{"formula": "IrAsTe", "sg": "P2_13", "xc": "r2SCAN", "mean electronic relative permittivity": 17.07, "long-wavelength refractive index (mean over directions)": 4.132, "birefringence (extraordinary less ordinary index)": 0.000}
{"formula": "GeSi5", "sg": "Imm2", "case": "-0.75% [010] uniaxial strain", "xc": "PBEsol", "remark": "doubtful", "mean electronic relative permittivity": 13.86, "mean lattice thermal conductivity at 300 K [W/(m K)]": 53.17, "mean lattice thermal conductivity at 300 K with a single isotope of each element [W/(m K)]": 57.85, "long-wavelength refractive index (mean over directions)": 3.723}